First-principles data

Q: What does HSE give for BaRaTe6 in P-4?
A: The calculated band gap is 1.20 eV.

Task: estimate the HSE result for WTiSe2Te2 in P-6m2, no. 187 (with the lattice vectors of NbWSe2Te2).
Answer: calculated band gap 0.00 eV

Task: estimate the HSE result for the Mg-Pd-Cu compound MgPd2Cu in Fm-3m, no. 225.
Answer: calculated band gap 0.00 eV

Task: estimate the PBEsol+DMFT result for the Mg-Ru compound Mg3Ru in P63/mmc, no. 194.
Answer: calculated band gap 0.00 eV

Task: estimate the r²SCAN result for the Na-Mg-La-Ag compound NaMgLaAg in F-43m, no. 216 (with the lattice vectors of CaMgLaAg).
Answer: calculated band gap 0.00 eV

Q: What does DFT-LDA give for Ba3P2O8 in R-3m, no. 166?
A: The calculated band gap is 5.11 eV.

Task: estimate the GAM result for the Ti-Ag compound Ti2Ag in I4/mmm, no. 139 (under uniaxial strain of +1% in the [100] direction).
Answer: calculated band gap 0.00 eV

Task: estimate the HSE result for Cd2Zn2S3Se in Amm2.
Answer: calculated band gap 2.11 eV